a-InGaZnO4 (cooling rate 270 K/ps), O atom (bonded to 2 In and 1 Ga; 3.74 Å from the defect) at an O vacancy holding two H (charge +2; as one H on metal and a hydroxyl; the missing O was bonded to 1 In, 1 Ga and 2 Zn; nearest metals Ga at 1.8 Å, Zn at 2.1 Å, In at 2.3 Å, Zn at 2.5 Å and Zn at 3.3 Å) by r2SCAN (remark: such values missed their lab check; a learned potential made the glass) -> C_Q(¹⁷O) 4.92 MHz, electric field gradient asymmetry parameter 0.48